Simulation summary

Q: What does one-shot HSE06 on r²SCAN+rVV10 orbitals and geometries give for a free-standing (001) film of 6 cation layers cut from antipolar orthorhombic (Pbca) HfO2 (indexed on a 10.0 × 5.2 × 5.0 Å cell, bare, doped with 1 Al for Hf and 1 interstitial H per 52 Å² cell, dopants in the outermost cation layer) (remark: the same calculation in r2SCAN+rVV10 missed its lab check)?
A: The segregation energy E_seg relative to the slab centre (negative = favourable) is -2.084 eV per Al.